DFT (r2SCAN) predicts that Ca3IrIn3Ge2 [#189] has an average volume of calcium atoms by Bader partitioning of 14.1 Å^3, an average volume of iridium atoms by Bader partitioning of 28.9 Å^3, an average volume of indium atoms by Bader partitioning of 23.4 Å^3 and an average volume of germanium atoms by Bader partitioning of 31.6 Å^3.